{"formula": "clean Au(111) single-crystal surface", "case": "ordered monolayer of the carboxylic acid C12H24O3 (R-COOH → RCOO* + ½ H2, R = 11-hydroxyundecyl), surface density 3.92 molecules per nm², 2 in each cell", "xc": "BEEF-vdW on rev-vdW-DF2 geometries", "remark": "this kind of calculation missed its lab check; such changes were mostly too negative; without the herringbone reconstruction", "work function shift ΔΦ on coating [eV]": -0.13}
{"formula": "clean Ni(111) single-crystal surface", "case": "ordered monolayer of the phosphonic acid C12H27O3P (R-PO(OH)2 → RPO3* + H2, R = dodecyl), surface density 3.21 molecules per nm², 1 in each cell", "xc": "r2SCAN+rVV10 on rev-vdW-DF2 geometries", "remark": "this kind of calculation missed its lab check; such changes were mostly too negative", "work function shift ΔΦ on coating [eV]": -0.73}